Calculated properties

## InP, phosphorus vacancies, charge +1
HSE results
remark: a lower structure may have been missed; this charge state may not be the stable one
distance of the 2 nearest-neighbour In atoms from the vacant lattice site: 2.18 Å
vacancy–In distance (3rd to 4th nearest In atoms): 2.96 Å